Crystal & Case & Theory & Remark & Out-of-plane electric field in the film (negative if it opposes the polarization) [MV/cm] \\
\hline
polar Pca2_1 HfO2(001) slab between the Ti faces of two TiB2(0001) electrodes shorted together & 8 cation monolayers, single-domain state, abrupt contacts to AlB2-type TiB2 strained onto the film, P defined relative to centrosymmetric cubic fluorite & r²SCAN+rVV10 & not checked against measurements & -2.5 \\
(001)-oriented polar orthorhombic HfO2 (space group Pca2_1) between short-circuited (111)-oriented rhodium electrodes & 8-cation-layer monodomain film, abrupt interfaces, face-centered cubic rhodium strained to match, cubic fluorite as the polarization reference & LDA on r²SCAN+rVV10 geometries & not checked against measurements; the electrode is strained by up to 5.8% & 3.8 \\
(001)-oriented polar orthorhombic ZrO2 (space group Pca2_1) between short-circuited (110)-oriented molybdenum electrodes & 8 cation planes thick, bcc Mo strained to fit the film, abrupt single-domain model, polarization counted from cubic fluorite, with 1 O added for each outermost cation at its top interface, polarized toward the top interface & LDA on r²SCAN+rVV10 geometries & not checked against measurements & 0.2 \\
TiN/AlN/TiN stack in short circuit ((0001)-oriented wurtzite film, Ti-terminated (111) electrodes) & 8 cation planes thick, rock-salt TiN strained to fit the film, abrupt single-domain model, with 1 N added for each outermost cation at its top interface, polarized away from the top interface & RPBE on r²SCAN+rVV10 geometries & not checked against measurements; an electrode reconstructed & -6.4 \\